Simulation summary

DFT (r2SCAN) predicts that ordered PbGe$_{0.75}$Sn$_{0.25}$ [#35] ((100) in-plane biaxial strain of +2%) has a distance from Sn to its farthest first-shell neighbor of 2.933 Å and an out-of-plane strain ε$_{⊥}$ for the (100) orientation of -2.244 %.